La2MnPt4Si3 (P-4m2), substitutional Co on the Mn site, site fraction 1/4
functional: r2SCAN meta-GGA
remark: not the ground state
a-axis length: 4.298 Å
c-axis lattice parameter: 10.04 Å
⟨dNN⟩ (dopant site, 4-fold coordination): 2.494 Å
change in average atomic volume: -0.484 %